We ran PBE+D3 on the PbGe5 (001) surface (C2/m) (t_film = 9.8 Å) and found that its work function Φ is 4.2 eV. When the (10-10) surface plane of tantalum nitride (TaN) (P-62m) (t_film = 12.1 Å) is calculated with GGA-PBE, the average nearest-neighbor distance is 2.092 Å, the separation of the film's two opposite outermost atomic planes is 10.21 Å and the closest atom–atom distance is 2.051 Å. When AsP (R3m) is calculated with GGA-PBE (remark: doubtful: it includes the strain energy of another functional's geometry), the formation energy per atom is 0.1 eV/atom. We ran r²SCAN on a (111)-oriented film of cobalt disilicide (CoSi2) (around 12 angstroms thick, outermost silicon swapped out for copper) and found that its work function Φ is 4.4 eV.